Simulation summary

Crystal & Case & Functional & Remark & Result \\
\hline
gallium zinc oxide (amorphous, 2 Ga per 1 Zn) & Ga atom (bonded to 4 O at 1.81 to 1.94 Å) (the higher in coupling of 2 such), non-defective cell, melt-quench realization 7 & r2SCAN with semicore states & such values missed their lab check; a learned potential made the glass & NQCC C_Q for Ga-71 23.3 MHz \\
gallium zinc oxide (amorphous, 5 Ga per 1 Zn) & Ga atom (bonded to 4 O; 3.59 Å from the defect) at an O vacancy with one H 2.2 Å away (charge -1; as H on metal; the missing O was bonded to 2 Ga and 1 Zn; the metals nearest to the vacant site are Ga at 1.4 Å, Ga at 1.6 Å, Zn at 2.4 Å, Ga at 2.7 Å and Zn at 3.1 Å) & HSE06 on r2SCAN geometries & such values missed their lab check; a learned potential made the glass; metals trap two of the electrons & NQCC C_Q for Ga-71 -7.4 MHz \\
indium gallium oxide (amorphous, 1 In per 5 Ga) & Ga atom (bonded to 4 O; to 5 O without the defect; 2.06 Å from the defect) at an O vacancy (charge +2; the missing O was bonded to 3 Ga; nearest metals Ga at 2.1 Å, Ga at 2.4 Å, Ga at 3.0 Å, Ga at 3.1 Å and Ga at 3.6 Å) & HSE06 on r2SCAN geometries & such values missed their lab check; a learned potential made the glass; includes a lasting rearrangement of the glass & NQCC C_Q for Ga-71 -25.9 MHz \\
amorphous indium gallium zinc oxide with an atomic ratio of In:Ga:Zn = 2:3:1 & Ga atom (with a share of the trapped electrons; neighbours O at 1.93, 1.95 and 1.99 Å; nearest metal Zn at 2.51 Å; 1.77 Å from the defect) at an O vacancy with one H 3.9 Å away (charge -1; as H on metal; the missing O was bonded to 1 In, 2 Ga and 1 Zn; the metals nearest to the vacant site are Zn at 1.5 Å, Ga at 1.8 Å, Ga at 2.1 Å, Zn at 2.6 Å and In at 3.6 Å) & HSE06 on r2SCAN geometries & such values missed their lab check; a learned potential made the glass; metals trap two of the electrons, and in HSE06 such forms are almost never as stable as charge +1 & NQCC C_Q for Ga-71 -28.3 MHz; electric field gradient asymmetry parameter 0.10 \\
amorphous indium gallium zinc oxide with an atomic ratio of In:Ga:Zn = 1:4:1 & Ga atom (bonded to 4 O; 3.45 Å from the defect) at an O vacancy holding one H (charge +1; as H on metal; the missing O was bonded to 1 In and 2 Ga; nearest metals Ga at 1.8 Å, Ga at 1.9 Å, In at 2.4 Å, Ga at 3.2 Å and Ga at 3.5 Å) & DFT-r2SCAN & such values missed their lab check; a learned potential made the glass & NQCC C_Q for Ga-71 -13.6 MHz; electric field gradient asymmetry parameter 0.44 \\
indium gallium oxide (amorphous, 1 In per 2 Ga) & Ga atom (bonded to 5 O at 1.91 to 2.00 Å), non-defective cell, melt-quench realization 6 & LAK on r2SCAN geometries & such values missed their lab check; a learned potential made the glass & NQCC C_Q for Ga-71 -16.5 MHz \\
indium gallium oxide (amorphous, 2 In per 1 Ga) & Ga atom (bonded to 4 O at 1.79 to 1.95 Å), non-defective cell, melt-quench realization 7 & LAK on r2SCAN geometries & such values missed their lab check; a learned potential made the glass & NQCC C_Q for Ga-71 24.8 MHz \\
gallium zinc oxide (amorphous, 1 Ga per 1 Zn) & Ga atom (bonded to 4 O at 1.82 to 1.88 Å) (the higher in coupling of 2 such), non-defective cell, melt-quench realization 7 & LAK on r2SCAN geometries & such values missed their lab check; a learned potential made the glass & NQCC C_Q for Ga-71 24.6 MHz \\
amorphous In-Ga-Zn oxide (In:Ga:Zn = 3:2:1) & Ga atom (bonded to 4 O; 2.35 Å from the defect) at interstitial H (charge -1; as a hydroxyl; nearest metals Ga at 2.3 Å, Zn at 2.6 Å, In at 2.7 Å, Ga at 2.7 Å and Ga at 3.0 Å) & LAK on r2SCAN geometries & such values missed their lab check; a learned potential made the glass; it may ionize in a larger cell; metals trap two of the electrons, and in HSE06 such forms are almost never as stable as charge +1 & NQCC C_Q for Ga-71 -16.3 MHz \\
amorphous Ga$_{2}$O$_{3}$ & Ga atom (bonded to 4 O at 1.83 to 1.88 Å) (the higher in coupling of 2 such), non-defective cell, melt-quench realization 6 & LAK on r2SCAN geometries & such values missed their lab check; a learned potential made the glass & NQCC C_Q for Ga-71 10.4 MHz \\
amorphous indium gallium zinc oxide with an atomic ratio of In:Ga:Zn = 1:2:1 & Ga atom (bonded to 4 O; 3.05 Å from the defect) at an O vacancy holding one H (charge +1; as H on metal; the missing O was bonded to 1 In and 2 Zn; nearest metals Zn at 1.9 Å, In at 1.9 Å, Zn at 1.9 Å, Ga at 3.5 Å and Ga at 3.7 Å) & DFT-r2SCAN & such values missed their lab check; a learned potential made the glass; includes a lasting rearrangement of the glass; the sign means little, as η is near 1 & NQCC C_Q for Ga-71 -20.1 MHz; electric field gradient asymmetry parameter 0.98 \\
amorphous In-Ga-Zn oxide (In:Ga:Zn = 2:1:2) & Ga atom (bonded to 4 O; 3.55 Å from the defect) at interstitial H (charge -1; as a hydroxyl; nearest metals Zn at 2.4 Å, Zn at 2.5 Å, In at 2.7 Å, In at 2.9 Å and In at 3.0 Å) & LAK on r2SCAN geometries & such values missed their lab check; a learned potential made the glass; it may ionize in a larger cell; metals trap two of the electrons, and in HSE06 such forms are almost never as stable as charge +1; includes a lasting rearrangement of the glass & NQCC C_Q for Ga-71 19.4 MHz \\